First-principles data

P42/nmc tetragonal Hf₀.₅Zr₀.₅O₂, Zn on 3.12% of cation sites, compensating O vacancies on 1.56% of O sites, zero stress, one Zr₁₆Hf₁₅ZnO₆₃ special quasirandom structure (SQS)
functional: HSE06 on r2SCAN+rVV10 geometries
remark: the same calculation in r2SCAN+rVV10 missed its lab check
energy relative to the polar Pca21 phase: 34.7 meV per formula unit

an isolated pair of neutral K and As atoms, lowest electronic state found, classical scattering by the repulsive part of the potential, As striking K at rest, by laboratory energy
functional: scalar-relativistic r2SCAN
remark: not checked against measurements
nuclear stopping cross section (at 292 eV): 511 eV Å²
nuclear stopping cross section (at 875 eV): 897 eV Å²
nuclear stopping cross section (at 2916 eV): 1450 eV Å²
nuclear stopping cross section (at 8749 eV): 2140 eV Å²

clean Ru(0001) surface, C atom (bonded to 2 H, O and C) of intact adsorbed EtOH, adsorbate coverage of 0.99 per nm²
functional: r2SCAN+rVV10
shortest bond length C-H: 1.09 Å
longest bond length C-H: 1.10 Å
bond length C-O: 1.45 Å
bond length C-C: 1.50 Å
height above the adsorbate-free surface's top heavy atom: 3.1 Å

hydroxylated α-Al₂O₃ (0001) facet with bridge-bonded OH at a surface concentration of 15.3/nm², Ti atom (in Cl3Ti; bonded to 3 Cl, and to 3 O of the surface) of the adsorbed product of the step O-H* + TiCl4 → O-TiCl3* + HCl, adsorbate coverage of 0.73 per nm²
functional: PBEsol ΔSCF on r2SCAN+rVV10 geometries
remark: its lab check passed, but had no case like this; its calibration, in a metal, may not carry over; the product may have lower forms; less sure, as electrons probably drifted into a level that the hole pulls down; less sure for a transition metal in a compound
core-level Ti 2p3/2 binding energy (from the vacuum level of the adsorbate-free surface, calibrated to one measured line): 461.54 eV

Si₄₄N₆₂H₂₆ model of a-SiN:H with 20% hydrogen content, one NO molecule, lowest-energy site in one cell, centered 2.97 Å from the nearest atom of the pristine glass, shortest contact N–H 2.44 Å
functional: r2SCAN+rVV10
remark: not checked against measurements; the glass is a bond-switching model; the search can miss sites where the gas takes an electron or reacts; a lower site may be missing
solution energy (from the free gas, negative if bound): -0.44 eV
zero-point correction to the solution energy: 0.02 eV

Ta substituting for one Mo atom in the outermost plane of stepped Mo(321)
functional: RPBE on rescaled rev-vdW-DF2 geometries
remark: the same calculation in rev-vdW-DF2 missed its lab check on pure metals
substitution energy (Ta taken from solid Ta, Mo returned to solid Mo): -0.26 eV
segregation energy (from the like site 4.0 Å deep, negative if this site is favored): 0.23 eV

hexagonal Li₂Pt (P6/mmm), r2SCAN-relaxed structure
functional: PBEsol + Boltzmann transport with a constant relaxation time
remark: the same calculation in r2SCAN missed its lab check on Hall coefficients for a constant mean free path; the lattice has imaginary phonons at 295 K in one or more functionals; a component's sign depends on the scattering that is assumed; so anisotropic that a polycrystal's value can lie far from the mean
ordinary weak-field Hall coefficient at 295 K (negative if electron-like) (field along a): -1.22 ×10⁻¹⁰ m³/C
ordinary weak-field Hall coefficient at 295 K (negative if electron-like) (field along c): 0.458 ×10⁻¹⁰ m³/C
ordinary weak-field Hall coefficient at 295 K (negative if electron-like) (averaged over directions): -0.659 ×10⁻¹⁰ m³/C

InGaZnO₄ (amorphous), Ga atom (bonded to 5 O; to 6 O without the defect; 2.34 Å from the defect) at an O vacancy (charge +2; the missing O was bonded to 2 In and 2 Ga; nearest metals Ga at 2.2 Å, In at 2.3 Å, Ga at 2.3 Å, In at 2.7 Å and Zn at 3.0 Å)
functional: LAK on r2SCAN geometries
remark: such values missed their lab check; a learned potential made the glass; includes a lasting rearrangement of the glass
quadrupole coupling C_Q of ⁷¹Ga: 17.8 MHz

Ga₂O₃ (amorphous), O atom (bonded to 3 Ga; 2.31 Å from the defect) at interstitial H (charge -1; as H on metal; nearest metals Ga at 1.6 Å, Ga at 1.9 Å, Ga at 2.8 Å, Ga at 2.9 Å and Ga at 2.9 Å)
functional: r²SCAN
remark: such values missed their lab check; a learned potential made the glass; usually not the lowest form at this charge
quadrupole coupling C_Q of ¹⁷O: 4.60 MHz
field-gradient asymmetry η: 0.29

Cu in place of one Ni atom 2.1 Å below the Al/Ni-terminated NiAl(110) surface
functional: rev-vdW-DF2
remark: this method missed its lab check on pure metals
substitution energy (Cu taken from solid Cu, Ni returned to ferromagnetic solid Ni): 0.77 eV
segregation energy (from the like site 4.2 Å deep, negative if this site is favored): -0.08 eV

the aqueous cleavage of the Si-C bond of Si(OH)F2-CH2SiH3 (a cluster model of SiC or SiCO) by OH⁻, 3 further explicit waters, etchant at 1 mol/L, associative path
functional: ωB97M-V/SMD//B3LYP-D4
remark: this method missed its lab check
Gibbs energy of the reactant complex relative to the separated reactants (25 °C): -29.6 kJ/mol
Gibbs energy of the first transition state relative to the separated reactants (Si-O forms and 2 H transfers, 25 °C): 29.7 kJ/mol
Gibbs energy of the intermediate relative to the separated reactants (adduct, 25 °C): -38.2 kJ/mol
Gibbs energy of the second transition state relative to the separated reactants (Si-C breaks and H transfer, 25 °C): 89.4 kJ/mol
Gibbs energy of the product complex relative to the separated reactants (25 °C): -112.9 kJ/mol

clean NiSi(010) surface (indexed in Pnma with b as the shortest axis), C atom (in CF2; bonded to 2 F, and to 2 Si of the surface) of reacted CF3 (split into CF2 (on Si) and F (on Si)), adsorbate coverage of 0.89 per nm²
functional: r2SCAN on r2SCAN+rVV10 geometries
remark: the thin slab distorts; the surface is metastable, as it has a lower form; other products may be lower
Bader charge of C (ground state): 0.09 e
Bader charge of C (with the core hole, counting its charge): -0.21 e
adsorbate's gain of Bader electrons with the core hole (which overstates the charge transfer): 0.68

SiO₂(0001) (α-quartz, 9.7 geminal silanols/nm²), Zr atom (in C8H25N4Zr; bonded to 4 N, and to O of the surface) of reacted Zr(NMe2)4 (turned into C8H25N4Zr (with H from the slab, on O)), adsorbate coverage of 0.70 per nm²
functional: r2SCAN ΔSCF on r2SCAN+rVV10 geometries
remark: its lab check passed, but had no case like this; its calibration, in a metal, may not carry over; other products may be lower; less sure for a transition metal in a compound
core-level Zr 3d5/2 binding energy (from the vacuum level of the adsorbate-free surface, calibrated to one measured line): 185.60 eV

F atom elimination upon electron attachment to isolated SiF₃(NH₃) yielding SiF₂(NH₃)⁻ as fragments held weakly together
functional: r2SCAN-D4//ωB97X-D3(BJ)
remark: not checked against measurements
thermochemical threshold energy at 0 K: 4.52 eV

(Ca, Ti)-codoped w-GaN with Ca on 8.33% and Ti on 8.33% of cation sites, zero stress, one Ga₄₀Ca₄Ti₄N₄₈ special quasirandom structure (SQS)
functional: r2SCAN+rVV10
effective coordination number of N: 3.8
mean bond length of N: 1.954 Å

SiI₃OCH₃ on Si-terminated NbSi₂(101̄2)
functional: detailed balance with unit sticking on optB88-vdW//rev-vdW-DF2
remark: the same calculation in rev-vdW-DF2 missed its lab check on binding energies
log10 of the desorption rate constant in s⁻¹ (200 °C): 9.3
log10 of the desorption rate constant in s⁻¹ (300 °C): 10.8
log10 of the desorption rate constant in s⁻¹ (400 °C): 11.8